Computed values

Bi3O2S3 [I4/mmm] | r²SCAN + SOC (remark: The undoped crystal's own electrons and holes change the coefficient by 10 μV/K or more up to 10¹⁹ per cm³ at 300 K, up to 10²⁰ at 600 K and up to 10²¹ at 900 K, and the second set's often at heavier doping and lower temperature too. Those values, of which some even have their sign reversed, hang on the gap, and on giving electrons and holes the same relaxation time. r2SCAN usually makes a gap too narrow. HSE06 gives these bands a gap of 0.36 eV) | intrinsic Seebeck coefficient at room temperature -182 μV/K | intrinsic Seebeck coefficient at 600 K -104 μV/K | intrinsic Seebeck coefficient at 900 K -80 μV/K
orthorhombic WCoB [Pnma, #62] | HSE06 + SOC | intrinsic Seebeck coefficient along the c axis at room temperature 7 μV/K | intrinsic Seebeck coefficient along the c axis at 600 K 13 μV/K | intrinsic Seebeck coefficient along the c axis at 900 K 20 μV/K
Hf2TiPd4As4 [Pm] | HSE06 + SOC | intrinsic S(300 K) along the σ_max axis 3 μV/K | intrinsic S(600 K) along the σ_max axis 14 μV/K | intrinsic S(900 K) along the σ_max axis 23 μV/K | 300 K undoped thermopower along the axis of second-highest σ 8 μV/K | 600 K undoped thermopower along the axis of second-highest σ 10 μV/K | 900 K undoped thermopower along the axis of second-highest σ 8 μV/K
BaAgAuSe2 [Cmme] | HSE06 + SOC | undoped a-axis Seebeck coefficient at 600 K 689 μV/K | undoped a-axis Seebeck coefficient at 900 K 474 μV/K | intrinsic b-axis thermopower at 600 K -334 μV/K | intrinsic b-axis thermopower at 900 K -290 μV/K | intrinsic Seebeck coefficient along the c axis at 600 K -595 μV/K | intrinsic Seebeck coefficient along the c axis at 900 K -462 μV/K
tetragonal BaRh2B2 [I4/mmm, #139] | r²SCAN + SOC (remark: The undoped crystal's own electrons and holes change the coefficient by 10 μV/K or more up to 10²¹ per cm³ at 300 K, up to 10²¹ at 600 K and up to 10²¹ at 900 K, and the second set's often at heavier doping and lower temperature too. Those values hang on the overlap, and on giving electrons and holes the same relaxation time. r2SCAN can close a real gap) | intrinsic Seebeck coefficient at room temperature 14 μV/K | intrinsic Seebeck coefficient at 600 K 18 μV/K | intrinsic Seebeck coefficient at 900 K 16 μV/K
monoclinic Cs2U2O7 [C2/m, #12] | r²SCAN + SOC (remark: The undoped crystal's own electrons and holes change the coefficient by 10 μV/K or more up to 10¹⁸ per cm³ at 900 K, and the second set's often at heavier doping and lower temperature too. Those values hang on the gap, and on giving electrons and holes the same relaxation time. r2SCAN usually makes a gap too narrow. HSE06 gives these bands a gap of 2.96 eV) | intrinsic Seebeck coefficient at 900 K 150 μV/K
monoclinic Cu3AsSe2S2 [C2, #5] | r²SCAN + SOC (remark: The undoped crystal's own electrons and holes change the coefficient by 10 μV/K or more up to 10²¹ per cm³ at 300 K, up to 10²¹ at 600 K and up to 10²¹ at 900 K, and the second set's often at heavier doping and lower temperature too. Those values hang on the overlap, and on giving electrons and holes the same relaxation time. r2SCAN can close a real gap. HSE06 gives these bands a gap of 0.21 eV) | intrinsic Seebeck coefficient at room temperature 29 μV/K | intrinsic Seebeck coefficient at 600 K 43 μV/K | intrinsic Seebeck coefficient at 900 K 49 μV/K
monoclinic Ru2As3P [Pm, #6] | r²SCAN + SOC (remark: The undoped crystal's own electrons and holes change the coefficient by 10 μV/K or more up to 10¹⁸ per cm³ at 600 K and up to 10²⁰ at 900 K, and the second set's often at heavier doping and lower temperature too. Those values hang on the gap, and on giving electrons and holes the same relaxation time. r2SCAN usually makes a gap too narrow. HSE06 gives these bands a gap of 0.84 eV) | intrinsic Seebeck coefficient at room temperature 329 μV/K | intrinsic Seebeck coefficient at 600 K 115 μV/K | intrinsic Seebeck coefficient at 900 K 33 μV/K